Formula, Case, Method, Remark, Result
amorphous SiO2 with 4.1 F per nm², "ligand transfer F* + Zn(CH3)2 → CH3* + ZnF(CH3), which hands CH3 to a top Si atom (originally bonded to 3 O and 1 F), 1.45 nm² cell", rev-vdW-DF2//r2SCAN+rVV10, "r2SCAN+rVV10 missed its lab check on barriers; one patch of a glass that a learned potential made; the surface is metastable, as it has a lower form", "energy barrier from the adsorbed state 1.54 eV; TS energy relative to separated reactants 1.23 eV; activation energy of the reverse reaction, measured from the adsorbed products 1.38 eV; overall activation energy with desorption included, taken as the largest climb from any state to a later one 1.54 eV"
clean Si(001)-2×1, "reaction SiH2Cl2(g) → SiHCl2* + H* (dissociative adsorption; SiHCl2 goes to the Sb atom and H to the Si atom) at the two atoms of one dimer (bare Si and bare Sb), 2.36 nm² cell", r2SCAN+rVV10, this method missed its lab check on barriers; a bare dimer is flat rather than buckled in some state; a lower path may exist; the saddle covers only part of the step, energy barrier measured from the adsorbed state 0.35 eV; transition state energy with respect to the isolated reactants -0.14 eV
CuCl(110) surface, "ligand transfer Cl* + SiI(CH3)3 → I* + SiCl(CH3)3, which hands I to a top Cu atom (originally bonded to 3 Cl), 1.60 nm² cell", RPBE//r2SCAN+rVV10, "r2SCAN+rVV10 missed its lab check on barriers; the whole slab distorted, so it may not be the real surface", "energy barrier from the adsorbed state 1.16 eV; TS energy relative to separated reactants 1.46 eV; activation energy of the reverse reaction, measured from the adsorbed products 1.05 eV; overall activation energy with desorption included, taken as the largest climb from any state to a later one 1.46 eV"
glassy Ta3N5, "reaction Ta-N + NH3 → Ta-NH2 + H-N of one molecule with one Ta-N bond, at one 2.2 Å bond picked for a low transition state and for a low product, with the attacked Ta bonded to 6 N, and the leaving N to 3 Ta at angles of 94° and 172° to the bond", r2SCAN on r2SCAN+rVV10 geometries, "barely checked against measurements; a learned potential made the glass; other bonds change too; probably about 0.2 eV too low, to judge by coupled cluster on molecules; the search is unsure in glasses with a metal; next to no barrier is left with zero-point energy; the attacked bond doesn't fully break", activation energy E_a from the lowest-energy pre-reaction state at the bond 0.04 eV
"2×1-reconstructed silicon (100) surface with each dimer capped by one OH and one H, every OH at the same end along the row", "reaction O-H* + Ta(NMe2)5 → O-Ta(NMe2)4* + HNMe2 (first ligand exchange), 1.18 nm² cell", HSE06-D3(BJ)//r2SCAN+rVV10, r2SCAN+rVV10 missed its lab check on barriers, reaction barrier with respect to the adsorbed initial state 0.05 eV; E_TS relative to the separated reactants -0.87 eV; reverse barrier height measured from the adsorbed product state 1.46 eV; effective barrier with desorption included (largest climb from any state to a later one along the reaction path) 0.85 eV
hydroxylated bixbyite Y2O3(111) with 3.1 bridging OH/nm², "reaction O-H* + WF6 → O-WF5* + HF (first ligand exchange), 1.94 nm² cell", ωB97M-V//r2SCAN+rVV10, r2SCAN+rVV10 missed its lab check on barriers; a higher saddle may lie on the way; a more strongly bound state lies off this path; other bonds change too, energy barrier measured from the adsorbed state 1.76 eV
(10-10) face of beta-Si3N4 carrying 4.5 NH2 and 4.5 NH groups per square nanometer, "etch step (*N)2Si(OH)2 + H2O(g) → (*N)Si(OH)3 + *NH (H2O breaking the Si-N back bond, with a neighbouring group of the surface as the proton's relay; once the site has reacted with 1 H2O), 1.32 nm² cell", RPBE//r2SCAN+rVV10, r2SCAN+rVV10 missed its lab check on barriers, "activation energy E_a with respect to the adsorbed reactant state 1.93 eV; barrier height relative to the separated reactants 1.67 eV; E_a,rev 1.49 eV"
H-terminated Ge(001)-(2×1) except at the reaction site, "reaction GeH3SiH3(g) → GeH3* + SiH3* (dissociative adsorption) at the two atoms of one dimer (bare Ge and bare Ge), 2.56 nm² cell", RPBE//r2SCAN+rVV10, r2SCAN+rVV10 missed its lab check on barriers, "energy barrier measured from the adsorbed state 0.65 eV; transition state energy with respect to the isolated reactants 0.89 eV; E_a,rev 2.09 eV; E_a,overall (largest energy increase from any state to a later one) 0.89 eV"
"zinc-blende-structure ZnS(110) with one H2S on each top Zn, two intact for every one split into SH and H", "reaction S-H* + InMe3 → S-InMe2* + CH4 (first ligand exchange), 1.22 nm² cell", HSE06-D3(BJ)//r2SCAN+rVV10, r2SCAN+rVV10 missed its lab check on barriers, "energy barrier measured from the adsorbed state 0.29 eV; transition state energy with respect to the isolated reactants -0.68 eV; reverse reaction barrier relative to the adsorbed product state 2.28 eV; overall reaction barrier, maximum energy rise from any state to a subsequent state, including product desorption 0.29 eV"
"hydroxylated β-Ga2O3 substrate, (010) face, OH site density 5.8 nm^-2 (terminal) and 5.8 nm^-2 (bridging)", "reaction OH* + NH3 → NH2* + H2O (surface group's replacement), 1.37 nm² cell", r2SCAN+rVV10, not checked against measurements; the barrier may be largely the molecule's release from another site, "energy barrier measured from the adsorbed state 1.12 eV; transition state energy with respect to the isolated reactants -0.08 eV; reverse reaction barrier relative to the adsorbed product state 0.22 eV; overall reaction barrier, maximum energy rise from any state to a subsequent state, including product desorption 1.51 eV"
"Si0.5Ge0.5(100)-(2×1), with one Cl on each dimer atom", "etch step (*Ge)2GeCl2 → the surface without it + GeCl2(g) (GeCl2 leaving; once the site has reacted with 1 HCl), at the Ge that starts bonded to Cl at 2.17, Cl at 2.18, Ge at 2.45 and Ge at 2.46 Å, whose 2.45 Å bond breaks, whose 2.46 Å bond breaks, 1.22 nm² cell", rev-vdW-DF2//r2SCAN+rVV10, r2SCAN+rVV10 missed its lab check on barriers; includes the strain of a crowded layer; one random arrangement of the alloy, "activation barrier 0.96 eV; reverse barrier height (from an intermediate state) 0.53 eV; effective barrier (largest energy rise from an earlier to a later state along the pathway, including desorption) 1.24 eV"
LiF(100) surface, "ligand transfer F* + TaCl5 → Cl* + TaFCl4, which hands Cl to a top Li atom (originally bonded to 5 F), 1.18 nm² cell", RPBE//r2SCAN+rVV10, r2SCAN+rVV10 missed its lab check on barriers; a higher saddle may lie on the way; a lower path may exist; the saddle may be that of another motion, "energy barrier from the adsorbed state 0.67 eV; TS energy relative to separated reactants 0.58 eV; activation energy of the reverse reaction, measured from the adsorbed products 0.27 eV; overall activation energy with desorption included, taken as the largest climb from any state to a later one 0.67 eV"
(2×1) phase of H-covered Ge(001), "reaction SnCl2(g) + H* → SnHCl2* (insertion in a surface bond) at a surface Sn atom next to Ge, 2.56 nm² cell", rev-vdW-DF2//r2SCAN+rVV10, not checked against measurements, "energy barrier measured from the adsorbed state 1.18 eV; transition state energy with respect to the isolated reactants 0.46 eV; E_a,rev 1.07 eV; E_a,overall (largest energy increase from any state to a later one) 1.18 eV"
otherwise clean GaAs(001) with the c(4×4)α reconstruction, "reaction Cl* + H* → HCl(g) (recombinative desorption) at the two atoms of one dimer (Ga-Cl and As-H), the dimer is the middle one of its block, 1.28 nm² cell", r2SCAN+rVV10, this method missed its lab check on barriers, "reaction barrier 1.08 eV; reverse reaction barrier relative to the adsorbed product state 0.26 eV; overall reaction barrier, maximum energy rise from any state to a subsequent state, including product desorption 1.12 eV"
otherwise clean (110)-oriented GaSb surface, "reaction CH3* + H* → CH4(g) (recombinative desorption) at two bonded surface atoms (Ga-CH3 and Sb-H), 1.58 nm² cell", r2SCAN+rVV10, this method missed its lab check on barriers, reaction barrier 1.34 eV; reverse reaction barrier relative to the adsorbed product state 1.87 eV
"hydroxylated HfO2 (monoclinic) (-111), 2.3 terminal + 2.3 bridging OH/nm^2", "reaction O-H* + W(NtBu)2(NMe2)2 → O-W(NtBu)2(NMe2)* + HNMe2 (first ligand exchange), 1.31 nm² cell", rev-vdW-DF2//r2SCAN+rVV10, r2SCAN+rVV10 missed its lab check on barriers; a lower path may exist, energy barrier measured from the adsorbed state 0.10 eV; transition state energy with respect to the isolated reactants -1.32 eV; reverse reaction barrier relative to the adsorbed product state 0.01 eV
amorphous Zn2SiO4, "reaction Si-O + H2 → Si-H + H-O of one molecule with one Si-O bond, at the bond with the lowest transition state found", rev-vdW-DF2 on r2SCAN+rVV10 geometries, "barely checked against measurements; a learned potential made the glass; probably about 0.2 eV too low, to judge by coupled cluster on molecules; the search is unsure in glasses with a metal; reducing the cations instead may be far more favourable; a higher saddle may lie on the way; includes the molecule's move from another atom, where it may react more easily", activation energy E_a from the lowest-energy pre-reaction state at the bond 0.95 eV
"(0001) surface of α-Al2O3, hydroxylated with 15.3 bridging OH per nm²", "reaction O-H* + InCp → O-In* + CpH (first ligand exchange), 1.37 nm² cell", HSE06-D3(BJ)//r2SCAN+rVV10, r2SCAN+rVV10 missed its lab check on barriers, reaction barrier with respect to the adsorbed initial state 1.33 eV; E_TS relative to the separated reactants 0.65 eV; reverse barrier height measured from the adsorbed product state 0.69 eV; effective barrier with desorption included (largest climb from any state to a later one along the reaction path) 1.33 eV
otherwise H-covered 4H-SiC(11-20), "reaction CH3* + H* → CH2* + H2(g) (elimination from an adsorbed fragment; the group's H leaves with the other site's H) at two bonded surface atoms (Si-CH3 and C-H), 1.07 nm² cell", r2SCAN+rVV10, not checked against measurements, energy barrier 4.44 eV
"GaN(0001), with three Cl for every four top Ga atoms", "etch step *GaCl + *N + HF(g) + H2O(g) → *GaCl-F + *N-H + H2O(g), where F is shared with Ga and Ga (HF splitting its H-F bond over GaCl and N, with H2O as the proton's relay), at a site where one N atom starts bonded to Ga at 1.93, Ga at 1.94, Ga at 1.95, Ga at 1.98 Å, 1.05 nm² cell", ωB97M-V//r2SCAN+rVV10, not checked against measurements; a higher saddle may lie on the way; other bonds change too; the polar slab has an unscreened field; the saddle covers only a later part of the step, "energy barrier from the adsorbed state 1.97 eV; TS energy relative to separated reactants 0.69 eV; overall activation energy with desorption included, taken as the largest climb from any state to a later one 1.97 eV"
"hydroxylated (001) surface of anatase TiO2, bearing 4.7 terminal OH groups per square nanometre", "reaction O-Ti(OiPr)3* → O-Ti(OH)(OiPr)2* + MeCH=CH2 (alkene elimination; following O-H* + Ti(OiPr)4 → O-Ti(OiPr)3* + iPrOH; the grafted Ti is bonded to one O and one OH of the surface), 1.28 nm² cell", r2SCAN+rVV10, not checked against measurements; the forward barrier counts from a state in which a bond has already changed, activation energy from an intermediate 1.86 eV; reverse reaction barrier relative to the adsorbed product state 0.95 eV
clean (110) surface of AlSb, "reaction H2O(g) → OH* + H* (dissociative adsorption; OH goes to the Al atom and H to the Sb atom) at two bonded surface atoms (bare Al and bare Sb), 1.61 nm² cell", HSE06-D3(BJ)//r2SCAN+rVV10, r2SCAN+rVV10 missed its lab check on barriers, "energy barrier measured from the adsorbed state 1.24 eV; transition state energy with respect to the isolated reactants 0.05 eV; E_a,rev 0.88 eV"
"non-crystalline Si2N2O with functional groups at areal densities of 1.7 nm⁻² (NH2), 3.4 nm⁻² (OH) and 3.4 nm⁻² (NH)", "etch step (*NH)2(*O)Si(OH) + HF(g) → (*NH)2SiF(OH) + *OH (HF breaking the Si-O back bond), at the Si that starts bonded to O at 1.62, O at 1.66, N at 1.70 and N at 1.73 Å, whose 1.66 Å bond breaks, 1.18 nm² cell", r2SCAN+rVV10, "this method missed its lab check on barriers; a higher saddle may lie on the way; its edge-sharing tetrahedra may be unusually reactive; one patch of a glass that a learned potential made; one site of one small amorphous model; the surface is metastable, as it has a lower form", activation energy E_a with respect to the adsorbed reactant state 1.79 eV; barrier height relative to the separated reactants 0.86 eV
hydroxylated bixbyite In2O3(111) with 3.4 bridging OH/nm², "reaction O-H* + AlCl3 → O-AlCl2* + HCl (first ligand exchange), 1.78 nm² cell", r2SCAN+rVV10, this method missed its lab check on barriers; the saddle may be that of another motion, "energy barrier measured from the adsorbed state 1.18 eV; transition state energy with respect to the isolated reactants -2.06 eV; E_b,rev from an intermediate state 0.35 eV; overall reaction barrier, maximum energy rise from any state to a subsequent state, including product desorption 1.52 eV"
amorphous Hf2Si2O5N2, "reaction Si-O + NH3 → Si-NH2 + H-O of one molecule with one Si-O bond, at one 1.65 Å bond picked as typical, with the attacked Si bonded to 2 O and 2 N, and the leaving O to 1 Si and 2 Hf at angles of 85° and 133° to the bond", rev-vdW-DF2 on r2SCAN+rVV10 geometries, "barely checked against measurements; a learned potential made the glass; other bonds change too; probably about 0.2 eV too low, to judge by coupled cluster on molecules; the search is unsure in glasses with a metal; the highest of 2 saddles; includes the molecule's move from another atom, where it may react more easily; a higher saddle may lie on the way", activation energy E_a from the lowest-energy pre-reaction state at the bond 2.15 eV
clean (11-20) surface of InN, "reaction Ga(CH3)3(g) → Ga(CH3)2* + CH3* (dissociative adsorption; Ga(CH3)2 goes to the N atom and CH3 to the In atom) at two bonded surface atoms (bare In and bare N), 1.40 nm² cell", ωB97M-V//r2SCAN+rVV10, r2SCAN+rVV10 missed its lab check on barriers; a barrierless path may exist, "energy barrier measured from the adsorbed state 0.14 eV; transition state energy with respect to the isolated reactants -1.90 eV; E_a,rev 0.42 eV"
clean InP(110), "reaction PH2C(CH3)3(g) → PHC(CH3)3* + H* (dissociative adsorption; PHC(CH3)3 goes to the In atom and H to the P atom) at two top atoms that face each other across a trough (bare In and bare P), 1.47 nm² cell", HSE06-D3(BJ)//r2SCAN+rVV10, r2SCAN+rVV10 missed its lab check on barriers, "reaction barrier with respect to the adsorbed initial state 0.69 eV; E_TS relative to the separated reactants -0.65 eV; E_a,rev 0.13 eV"